First-principles data

formula  symmetry  system  functional  remark  energy relative to the C2 ordering with 75% unlike pairs [meV per atom]
GeSiO4  P1  P1 order with 50% unlike pairs  PBE  doubtful: the cells may differ in a second way, such as a distortion that only some of them made, so their differences needn't come from the stated change  -14.78